First-principles data

Al3Nb [I4/mmm], interstitial O next to a vacancy of Nb, D022 structure
functional: LAK + defect scattering theory
remark: not checked against measurements; only the initial slope, as a whole at.% may add far less
Tr(Δρ0)/(3c) (c → 0): 119 μΩ cm per at.%

AlCu [C2/m, monoclinic], nitrogen displaced off-center from the copper lattice site, Cu(4i) site with dNN = 2.38 Å (to Al), cell angle β = 125°
functional: RPBE + defect scattering theory
remark: not checked against measurements; another form may be the real one; another form has nearly the same energy
Tr(Δρ0)/(3c) (c → 0): 19.0 μΩ cm per at.%

scandium trialuminide [Pm-3m, cubic], complex formed by C at an interstitial site and an Al vacancy
functional: r2SCAN + defect scattering theory
remark: not checked against measurements
Δρ0/c in the dilute limit: 17.9 μΩ cm per at.%

nickel monosilicide [Pnma, orthorhombic], one added atom of phosphorus, having replaced one Si by kick-out, that Si pushed off its site
functional: PBEsol + defect scattering theory
remark: not checked against measurements; less reliable, as a host atom has left its site; another form has nearly the same energy
Tr(Δρ0)/(3c) (c → 0): 31.8 μΩ cm per at.%